Calculated properties

According to HSE06, an O vacancy near the interface of amorphous Al2O3 on amorphous SiO2 (5.2 Å into the amorphous Al2O3 from interface 1, total charge 0, reaction: among the atoms of the O vacancy + H2, a step that breaks Al-O, Al-H, Al-H, Al-O, Al-H and Al-O and forms Al-O, Al-O, Al-O and Al-H) (remark: one path at one site in one model; a more direct path may be much lower; not checked against measurements) has a TS energy referenced to the separated reactants, neutral site and gas-phase H2 of -0.68 eV.